Simulation summary

r2SCAN run on Cu3YI6 in P-31c, no. 163 finished: rigidity modulus = 6 GPa, E = 15 GPa
r2SCAN+U run on Mo11CoBa12O48 in C2, no. 5 finished: rigidity modulus = 25 GPa, E = 66 GPa
r2SCAN+U run on Rh2MoO6 in P42/mnm finished: rigidity modulus = 101 GPa, E = 270 GPa
r2SCAN+U run on Mo8Al7MgO24 in P1, no. 1 finished: rigidity modulus = 60 GPa, E = 155 GPa